First-principles data

Within HSE06-D3(BJ)//r²SCAN+rVV10, the reaction In* + 3 F* + Htfac(g) → In vacancy + InF2(tfac)(g) + HF(g) (tfac = trifluoroacetylacetonate) at a top In atom (originally bonded to 3 O and 3 F) on bixbyite-structure In$_{2}$O$_{3}$(111) fluorinated to 3.4 F per nm² (1.78 nm² cell) (remark: r2SCAN+rVV10 missed its lab check on which materials etch) is found to have an overall reaction energy, normalised to the number of atoms removed of 5.33 eV.

structurally amorphous Ni$_{3}$Al (melt-quenched, begun with parallel moments) was studied in LDA on PBEsol geometries (remark: a learned potential made the glass), where its density of states at the Fermi level equals 0.82 states/(eV atom) and its energy above the Pm-3m crystal equals 0.182 eV/atom.

Within r²SCAN-D4/SMD//B3LYP-D4, Si–O bond cleavage in Si(OH)$_{3}$-OGe(OH)$_{3}$ (a cluster model of SiGe oxide) by aqueous H$_{2}$F$_{3}$⁻ (3 further explicit waters, etchant at 1 mol/L, associative path) (remark: this method missed its lab check; in ωB97M-V/SMD it lies below a neighboring minimum, so is no barrier from that side) is found to have a free energy of the hydrogen-transfer transition state TS2 with respect to the isolated reactants at 25 °C of -0.6 kJ mol⁻¹ and a relative Gibbs energy of TS3 (Si-O scission and H transfer, 25 °C, separated reactants = 0) of 6.6 kJ mol⁻¹.

the overall reaction RuCl4(g) + (7/6) Al(CH3)3(g) = RuAl(s) + (1/6) AlCl3(g) + (7/2) CH3Cl(g) was studied in r²SCAN+rVV10//rev-vdW-DF2 (remark: this method missed its lab check, putting depositions too far uphill), where its ΔE$_{rxn}$ (electronic) equals -3.02 eV, its Gibbs free energy of reaction at 200 °C and 1 bar partial pressure of each gas equals -3.46 eV, its Gibbs free energy of reaction at 300 °C and 1 bar partial pressure of each gas equals -3.57 eV and its Gibbs free energy of reaction at 400 °C and 1 bar partial pressure of each gas equals -3.66 eV.

the SiH$_{2}$Cl$_{2}$* → SiH$_{2}$Cl* + Cl* elementary reaction on Si-terminated CoSi$_{2}$ ((111) facet) with an Cl precoverage of 9.0 per nm² (1.12 nm² cell) was studied in harmonic transition-state theory on optB88-vdW//rev-vdW-DF2 (remark: the same calculation in rev-vdW-DF2 missed its lab check on clean surfaces' barriers; the surface itself rearranges; the barrier may be too high, as the path starts above the reactants' lowest state; may include a further rebuilding of the surface), where its log10 k$_{fwd}$ (s⁻¹) at 200 °C equals -28.0, its log10 k$_{fwd}$ (s⁻¹) at 300 °C equals -21.3 and its log10 k$_{fwd}$ (s⁻¹) at 400 °C equals -16.6.

The reaction ZrCl4 → ZrCl3* + Cl* (dissociative adsorption) on anatase TiO$_{2}$(101), bare (1.16 nm² cell) was studied in rev-vdW-DF2//r²SCAN+rVV10 (remark: not checked against measurements), where its adsorption energy E$_{ads}$ of the reactant (negative = exothermic) equals -2.22 eV, its relative energy of the product (non-interacting reactants taken as zero) equals -1.59 eV and its ΔE from the isolated reactants to the product at the lowest-energy site found equals -1.75 eV.

Within ωB97M-V//ωB97X-D3(BJ), the gas-phase protonolysis of the Rh–Cp bond in CpRh(C2H4)2 by HBr, giving Rh(C$_{2}$H$_{4}$)$_{2}$Br + CpH (remark: this method missed its lab check on transition metals' reaction enthalpies) is found to have a ΔH of reaction at 298 K of 75.3 kJ mol⁻¹, a Gibbs free energy change for the reaction at 100 °C and 1 bar of 63.0 kJ mol⁻¹, a Gibbs free energy change for the reaction at 200 °C and 1 bar of 59.7 kJ mol⁻¹, a Gibbs free energy change for the reaction at 300 °C and 1 bar of 56.7 kJ mol⁻¹ and a Gibbs free energy change for the reaction at 400 °C and 1 bar of 53.8 kJ mol⁻¹.

Within r²SCAN+rVV10//rev-vdW-DF2, the reaction HfI4(g) + 2 SiH2I2(g) → HfSi2(s) + 2 H2(g) + 8 I(g) (remark: this method missed its lab check, putting depositions too far uphill) is found to have a ΔE$_{rxn}$ (electronic) of 14.73 eV, a Gibbs free energy of reaction at 200 °C and 1 bar partial pressure of each gas of 11.49 eV, a Gibbs free energy of reaction at 300 °C and 1 bar partial pressure of each gas of 10.81 eV and a Gibbs free energy of reaction at 400 °C and 1 bar partial pressure of each gas of 10.14 eV.